Within r2SCAN meta-GGA, Ba2RuF8 (space group C2/m, #12) is found to have a mean Bader basin volume (Ba) of 24.5 Å³, a mean Bader basin volume (Ru) of 10.7 Å³ and a mean Bader basin volume (F) of 16.3 Å³.